DFT results

HF<sub>2</sub>⁻-mediated Si–N bond breaking in the Si(NH<sub>2</sub>)<sub>2</sub>F-NHSiH<sub>3</sub> cluster model of silicon nitride in water, 6 further explicit waters, etchant at 1 mol/L, associative path
functional: ωB97M-V/C-PCM//B3LYP-D4
remark: this method missed its lab check; in ωB97M-V/SMD it lies below a neighboring minimum, so is no barrier from that side
Gibbs energy of the second transition state relative to the separated reactants (2 H transfers, 25 °C): 15.2 kJ/mol

the gas-phase reaction TiF4(OH2) → TiF4 + H2O
functional: a collision-limit estimate on ωB97M-V//PBE0-D3(BJ)
remark: not checked against measurements
log10 of an upper bound on the high-pressure rate constant in s⁻¹ (200 °C): 10.9
log10 of an upper bound on the high-pressure rate constant in s⁻¹ (300 °C): 11.8
log10 of an upper bound on the high-pressure rate constant in s⁻¹ (400 °C): 12.4